Relaxed structures from a DFT study of Zn on Si's site next to interstitial Ni in Si (Fd-3m)

They can include metastable forms and reference structures, such as a clean host or a free molecule. Learned potentials proposed many of the starting structures, and made any amorphous part.

A periodic cell (NiSi255Zn, net moment 2 μB), relaxed in r2SCAN:
257
Lattice="-10.8885 10.8885 10.8885 10.8885 -10.8885 10.8885 10.8885 10.8885 -10.8885" pbc="T T T"
Si 10.886 8.166 -8.167
Si 9.525 6.805 -6.806
Si 10.885 5.443 -5.445
Si 8.163 8.167 -5.445
Si 13.604 8.165 -5.447
Si 4.084 4.083 -4.081
Si 9.525 4.083 -4.081
Si 6.803 6.805 -4.083
Si 12.246 6.807 -4.086
Si 9.524 9.537 -4.093
Si 6.802 12.25 -4.083
Si 5.446 2.724 -2.718
Si 10.889 2.723 -2.721
Si 2.723 5.445 -2.721
Si 8.164 5.445 -2.72
Si 13.613 5.447 -2.731
Si 5.44 8.169 -2.724
Si 10.886 8.182 -2.738
Si 8.163 10.89 -2.722
Si 5.44 13.612 -2.725
Si 4.088 1.361 -1.356
Si 9.529 1.363 -1.357
Si 1.361 4.082 -1.361
Si 6.81 4.078 -1.352
Si 12.256 4.09 -1.371
Si 4.085 6.805 -1.361
Si 9.527 6.829 -1.384
Si 14.968 6.802 -1.358
Si 1.363 9.532 -1.362
Si 6.803 9.527 -1.361
Si 4.077 12.249 -1.367
Si 1.361 14.972 -1.362
Si 0 -0.002 0
Si 5.457 0.007 0.01
Si 10.889 0.013 0.015
Si 16.33 -0.001 0
Si 2.724 2.722 0
Si 8.178 2.723 0.015
Si 13.648 2.73 -0.038
Si 19.055 2.719 0.001
Si 0.002 5.432 0.013
Si 5.447 5.443 0.001
Si 10.896 5.482 -0.038
Si 2.723 8.166 0
Si 8.164 8.165 0
Si -0.001 10.888 0
Si 5.44 10.889 -0.003
Si 10.885 10.889 0.001
Si 2.722 13.61 -0.002
Si 12.294 1.389 1.316
Si 9.554 4.129 1.316
Si 4.084 -1.356 1.359
Si 14.963 -1.356 1.367
Si 9.522 -1.341 1.392
Si 1.361 1.361 1.361
Si 6.824 1.356 1.391
Si 17.691 1.36 1.361
Si -1.363 4.076 1.368
Si 4.083 4.084 1.361
Si 14.981 4.09 1.355
Si 1.361 6.805 1.363
Si 6.81 6.797 1.367
Si 12.256 6.816 1.355
Si -1.359 9.529 1.363
Si 4.084 9.526 1.361
Si 9.525 9.526 1.361
Si 1.361 12.25 1.36
Si 6.803 12.249 1.359
Si -1.361 14.972 1.36
Si 4.082 14.97 1.36
Si 1.359 17.694 1.36
Si 11 2.835 2.61
Si 10.89 -2.719 2.721
Si 16.328 -2.719 2.721
Si 2.722 0 2.723
Si 13.595 0.013 2.721
Si 19.053 -0.001 2.721
Si 0 2.72 2.725
Si 5.446 2.724 2.72
Si 16.331 2.723 2.721
Si -2.722 5.443 2.726
Si 2.724 5.444 2.723
Si 8.178 5.43 2.721
Si 13.648 5.482 2.714
Si 0 8.166 2.724
Si 5.446 8.163 2.721
Si 10.889 8.166 2.721
Si -2.717 10.894 2.723
Si 2.722 10.887 2.721
Si 8.164 10.887 2.721
Si -0.003 13.608 2.721
Si 5.443 13.609 2.721
Si 2.709 16.32 2.719
Si 8.134 -0.032 2.778
Zn 9.698 1.533 3.912
Si 9.531 -4.081 4.079
Si 14.966 -4.078 4.084
Si 1.358 -1.359 4.081
Si 6.762 -1.403 4.079
Si 17.69 -1.361 4.083
Si 12.219 -1.341 4.088
Si -1.364 1.363 4.082
Si 4.085 1.365 4.079
Si 14.967 1.363 4.081
Si -4.085 4.083 4.085
Si 1.361 4.084 4.083
Si 6.824 4.053 4.088
Si 12.294 4.129 4.056
Si -1.361 6.805 4.085
Si 4.088 6.8 4.084
Si 9.529 6.801 4.081
Si -4.074 9.537 4.086
Si 1.363 9.526 4.084
Si 6.805 9.525 4.083
Si 4.083 12.248 4.083
Si -1.36 12.251 4.086
Si -4.085 14.974 4.084
Si 1.354 14.965 4.085
Si 4.062 17.673 4.087
Ni 8.375 0.208 5.235
Si 10.887 -5.444 5.444
Si 16.329 -5.441 5.444
Si 13.6 -2.709 5.438
Si -0.002 0.005 5.439
Si 5.429 -0.006 5.45
Si 16.329 0.003 5.442
Si -2.724 2.723 5.446
Si 2.722 2.722 5.444
Si 13.596 2.723 5.432
Si -5.447 5.445 5.446
Si 0 5.444 5.446
Si 5.457 5.434 5.438
Si 10.889 5.43 5.432
Si -2.721 8.167 5.447
Si 2.725 8.163 5.444
Si 8.169 8.163 5.442
Si -5.444 10.89 5.447
Si 0.001 10.887 5.446
Si 5.444 10.886 5.443
Si -2.724 13.612 5.446
Si 2.721 13.607 5.444
Si 5.443 16.327 5.442
Si 8.16 -2.737 5.45
Si 10.832 -0.032 5.476
Si 8.134 2.666 5.476
Si 6.796 -4.091 6.814
Si 12.251 -4.082 6.801
Si 4.075 -1.37 6.814
Si 9.531 -1.403 6.848
Si 14.966 -1.357 6.802
Si 1.358 1.363 6.804
Si 6.763 1.365 6.847
Si 12.219 1.356 6.786
Si -1.362 4.085 6.807
Si 4.084 4.085 6.801
Si 9.522 4.053 6.786
Si 14.963 4.078 6.8
Si -4.084 6.805 6.808
Si 1.361 6.807 6.807
Si 6.808 6.8 6.802
Si 12.243 6.797 6.8
Si -6.806 9.527 6.808
Si -1.361 9.528 6.808
Si 4.082 9.525 6.806
Si 9.527 9.525 6.805
Si 1.361 12.248 6.807
Si 6.815 12.247 6.796
Si -4.083 12.25 6.808
Si 4.085 14.968 6.802
Si 10.889 -8.168 8.167
Si 8.168 -5.45 8.168
Si 10.897 -2.759 8.203
Si 5.438 -2.727 8.172
Si 2.716 0.003 8.167
Si 8.16 -0.006 8.181
Si 13.6 0.007 8.153
Si -0.002 2.723 8.167
Si 5.408 2.73 8.202
Si 10.89 2.724 8.164
Si -2.723 5.448 8.17
Si 2.722 5.445 8.167
Si 8.172 5.434 8.153
Si 13.609 5.443 8.163
Si -5.442 8.169 8.17
Si 0.001 8.169 8.17
Si 5.446 8.163 8.164
Si 10.889 8.163 8.164
Si -8.163 10.889 8.17
Si -2.72 10.891 8.17
Si 2.722 10.887 8.168
Si 8.167 10.886 8.166
Si 5.459 13.609 8.151
Si 9.528 -9.529 9.528
Si 6.808 -6.809 9.526
Si 9.523 -4.104 9.548
Si 1.357 -1.358 9.525
Si 6.796 -1.37 9.536
Si -1.363 1.362 9.527
Si 4.063 1.357 9.548
Si 9.531 1.365 9.525
Si -4.085 4.083 9.526
Si 1.359 4.084 9.528
Si 6.809 4.085 9.526
Si -6.806 6.805 9.526
Si -1.362 6.811 9.533
Si 4.083 6.807 9.527
Si 9.526 6.8 9.522
Si -9.528 9.526 9.526
Si -4.08 9.531 9.532
Si 1.355 9.533 9.536
Si 6.804 9.525 9.528
Si 4.106 12.249 9.504
Si 5.453 -5.442 10.886
Si 2.724 -2.713 10.886
Si 8.168 -2.723 10.895
Si 5.443 0.003 10.894
Si -2.724 2.723 10.888
Si 2.709 2.725 10.901
Si 8.166 2.722 10.888
Si -5.445 5.445 10.888
Si -0.001 5.447 10.889
Si 5.443 5.445 10.888
Si 10.887 5.444 10.886
Si -8.166 8.166 10.887
Si -2.716 8.18 10.899
Si 2.721 8.169 10.89
Si 8.166 8.163 10.885
Si -1.361 4.084 12.249
Si -4.079 6.806 12.248
Si 1.361 6.806 12.249
Si 6.803 6.807 12.25
Si 9.526 9.526 12.248
Si 6.808 -4.081 12.253
Si 4.085 -1.358 12.253
Si 1.354 1.36 12.256
Si 6.806 1.363 12.252
Si 4.082 4.084 12.251
Si 5.459 -2.706 13.612
Si 2.721 0.001 13.614
Si -0.003 2.723 13.613
Si 5.443 2.723 13.612
Si -2.723 5.445 13.611
Si 2.722 5.447 13.611
Si 8.164 5.444 13.61
Si -5.481 8.13 13.602
Si 4.106 -4.06 14.972
Si 1.361 -1.363 14.973
Si -1.36 1.359 14.97
Si 4.083 1.362 14.974
Si -4.082 4.081 14.97
Si 1.361 4.084 14.972
Si 2.722 -2.724 16.334
Si 0.001 -0.001 16.334
Si -2.717 2.721 16.328
Si 2.722 2.723 16.335
Si 1.362 1.36 17.695
Si -1.359 4.081 17.692

A periodic cell (NiSi255Zn, charge -1, net moment 1 μB), relaxed in r2SCAN:
257
Lattice="-10.8885 10.8885 10.8885 10.8885 -10.8885 10.8885 10.8885 10.8885 -10.8885" pbc="T T T"
Si 9.525 9.535 -9.522
Si 10.885 8.167 -8.166
Si 8.163 10.893 -8.163
Si 9.525 6.808 -6.803
Si 6.801 9.531 -6.803
Si 10.884 5.444 -5.442
Si 8.163 8.169 -5.443
Si 13.603 8.162 -5.449
Si 8.164 13.61 -5.448
Si 4.083 4.085 -4.083
Si 9.525 4.083 -4.081
Si 6.804 6.805 -4.082
Si 12.246 6.806 -4.086
Si 9.527 9.533 -4.088
Si 6.802 12.251 -4.085
Si 5.444 2.725 -2.72
Si 10.887 2.721 -2.721
Si 8.164 5.444 -2.72
Si 13.611 5.446 -2.729
Si 5.44 8.168 -2.726
Si 10.887 8.175 -2.729
Si 2.746 10.9 -2.702
Si 8.164 10.889 -2.725
Si 5.445 13.613 -2.721
Si 9.526 1.361 -1.357
Si 1.361 4.084 -1.362
Si 6.813 4.076 -1.353
Si 12.253 4.087 -1.368
Si 4.084 6.804 -1.36
Si 9.53 6.816 -1.373
Si 6.804 9.527 -1.363
Si 9.527 12.247 -1.364
Si 1.359 14.971 -1.36
Si 4.081 17.692 -1.364
Si 1.373 9.542 -1.347
Si 4.1 12.252 -1.342
Si 10.882 0.006 0.015
Si 2.724 2.723 -0.003
Si 8.171 2.716 0.015
Si 13.622 2.722 -0.019
Si 19.054 2.721 0.001
Si 0.002 5.432 0.013
Si 5.447 5.441 0.001
Si 10.888 5.457 -0.019
Si 2.727 8.166 0.006
Si 8.165 8.164 -0.003
Si 0.006 10.895 0.015
Si 5.455 10.887 0.011
Si 10.886 10.888 0.001
Si 2.724 13.613 0.004
Si 0.002 16.335 0.004
Si 6.803 1.324 1.347
Si 12.253 1.396 1.347
Si 9.562 4.087 1.347
Si 14.963 -1.353 1.363
Si 1.357 1.363 1.354
Si 17.69 1.361 1.36
Si -1.362 4.076 1.369
Si 4.092 4.075 1.364
Si 14.971 4.088 1.356
Si 1.365 6.801 1.365
Si 6.813 6.798 1.363
Si 12.254 6.805 1.356
Si -1.361 9.528 1.362
Si 4.09 9.524 1.368
Si 9.527 9.524 1.36
Si 6.813 12.248 1.367
Si 1.368 12.253 1.371
Si -1.359 14.979 1.371
Si 4.083 14.972 1.363
Si 1.361 17.694 1.363
Si 10.865 -2.709 2.71
Si 16.325 -2.715 2.724
Si 2.715 -0.002 2.709
Si 8.15 -0.015 2.717
Si 13.593 0.015 2.711
Si 0.002 2.719 2.727
Si 5.457 2.7 2.71
Si 16.327 2.722 2.719
Si 10.92 2.754 2.715
Si 2.73 5.44 2.723
Si 8.181 5.427 2.711
Si 13.629 5.464 2.725
Si 0 8.164 2.722
Si 5.451 8.159 2.724
Si 10.888 8.161 2.719
Si -2.719 10.892 2.724
Si 2.727 10.886 2.727
Si 8.17 10.886 2.725
Si 0 13.611 2.728
Si 5.445 13.608 2.722
Si -2.725 16.338 2.727
Si 2.713 16.325 2.724
Zn 9.554 1.388 3.964
Si 14.962 -4.072 4.088
Si 1.359 -1.36 4.078
Si 6.798 -1.368 4.063
Si 12.212 -1.332 4.072
Si -1.362 1.361 4.084
Si 4.073 1.357 4.068
Si 14.962 1.363 4.081
Si 6.834 4.046 4.072
Si 1.365 4.083 4.086
Si 12.268 4.102 4.063
Si 17.69 4.083 4.079
Si -1.361 6.804 4.083
Si 4.094 6.796 4.088
Si 9.529 6.796 4.081
Si -4.077 9.534 4.085
Si 1.363 9.524 4.084
Si 6.808 9.524 4.085
Si 12.249 9.524 4.079
Si 4.085 12.248 4.086
Si -1.361 12.251 4.086
Si 1.357 14.968 4.088
Si 4.07 17.682 4.079
Si 10.885 -5.438 5.444
Si 16.327 -5.439 5.443
Si 8.157 -2.745 5.426
Si 13.588 -2.699 5.433
Si 0.001 0.002 5.442
Si 5.42 -0.009 5.426
Si 16.326 0.005 5.442
Si 2.728 2.72 5.444
Si 13.606 2.73 5.441
Si -5.444 5.446 5.443
Si 0.001 5.444 5.444
Si 5.467 5.423 5.433
Si 10.896 5.44 5.441
Si -2.72 8.167 5.445
Si 2.727 8.161 5.443
Si 8.17 8.161 5.442
Si -5.444 10.891 5.445
Si 0.001 10.886 5.446
Si 5.446 10.886 5.445
Si 10.887 10.886 5.44
Si -2.725 13.612 5.446
Si 2.721 13.607 5.446
Si 5.439 16.326 5.439
Si 10.918 -0.011 5.515
Si 8.155 2.752 5.515
Ni 8.732 0.567 6.038
Si 9.528 -6.803 6.804
Si 6.802 -4.093 6.798
Si 12.244 -4.07 6.805
Si 4.072 -1.363 6.798
Si 9.561 -1.449 6.805
Si 14.965 -1.357 6.804
Si 1.363 1.362 6.804
Si 6.716 1.395 6.805
Si 12.275 1.359 6.827
Si -1.362 4.078 6.799
Si 4.096 4.078 6.805
Si 9.525 4.109 6.827
Si 14.971 4.083 6.803
Si -4.083 6.803 6.802
Si 1.363 6.805 6.806
Si 6.809 6.799 6.804
Si 12.248 6.805 6.803
Si -1.361 9.527 6.807
Si 4.082 9.526 6.806
Si 9.528 9.525 6.804
Si 1.36 12.248 6.807
Si 6.81 12.249 6.8
Si -4.084 12.25 6.807
Si 4.084 14.968 6.802
Si 10.887 -8.166 8.165
Si 8.168 -5.444 8.167
Si 13.607 -5.439 8.163
Si 5.439 -2.727 8.151
Si 10.9 -2.737 8.218
Si 2.722 0.002 8.167
Si 8.181 0.015 8.186
Si 0 2.722 8.165
Si 5.429 2.734 8.218
Si 10.889 2.723 8.166
Si -2.721 5.437 8.157
Si 2.727 5.442 8.163
Si 13.609 5.443 8.165
Si 8.178 5.468 8.186
Si -5.447 8.165 8.16
Si 0.002 8.167 8.169
Si 5.445 8.162 8.163
Si 10.89 8.168 8.168
Si -2.722 10.889 8.168
Si 2.721 10.887 8.169
Si 8.166 10.887 8.163
Si 5.452 13.61 8.159
Si 6.807 -6.804 9.527
Si 4.084 -4.082 9.523
Si 9.526 -4.098 9.55
Si 1.361 -1.358 9.527
Si 6.803 -1.362 9.502
Si 4.068 1.36 9.55
Si 9.536 1.371 9.546
Si -4.082 4.083 9.526
Si 1.361 4.084 9.526
Si 6.819 4.096 9.541
Si -1.364 6.795 9.514
Si 4.081 6.807 9.528
Si 9.529 6.823 9.546
Si -9.528 9.529 9.526
Si -4.088 9.523 9.52
Si 1.353 9.535 9.536
Si 6.804 9.527 9.526
Si -6.816 12.247 9.514
Si 9.525 12.25 9.525
Si 4.093 12.253 9.516
Si 10.885 -10.887 10.885
Si 5.446 -5.442 10.887
Si 2.724 -2.72 10.887
Si 8.163 -2.716 10.884
Si 5.45 -0.003 10.884
Si -2.721 2.719 10.885
Si 2.709 2.724 10.901
Si 8.172 2.729 10.903
Si -5.445 5.444 10.887
Si 0 5.447 10.885
Si 5.443 5.449 10.894
Si -8.167 8.166 10.887
Si -2.722 8.154 10.869
Si 2.719 8.17 10.889
Si 8.164 8.178 10.899
Si -5.457 10.889 10.869
Si 5.442 10.888 10.885
Si 6.805 -4.077 12.248
Si 4.088 -1.36 12.248
Si -1.36 4.08 12.243
Si -4.087 6.807 12.244
Si -6.804 9.524 12.244
Si -1.399 9.525 12.235
Si 1.353 1.361 12.258
Si 6.805 1.362 12.25
Si 4.079 4.088 12.254
Si 1.353 6.815 12.252
Si 6.801 6.812 12.256
Si 8.165 -5.443 13.609
Si 5.454 -2.712 13.613
Si 2.723 -0.001 13.609
Si -0.004 2.725 13.615
Si 5.441 2.723 13.611
Si -2.725 5.438 13.597
Si 2.717 5.453 13.612
Si -5.459 8.152 13.616
Si 4.097 -4.069 14.969
Si -1.361 1.361 14.973
Si 4.082 1.362 14.972
Si -4.083 4.082 14.967
Si 1.36 4.088 14.974
Si 6.801 4.085 14.972
Si -1.365 6.795 14.956
Si 2.723 -2.721 16.331
Si -2.721 2.723 16.33
Si 2.721 2.724 16.332
Si 4.081 -1.36 17.69
Si 1.356 1.361 17.688
Si 2.714 0.002 19.046
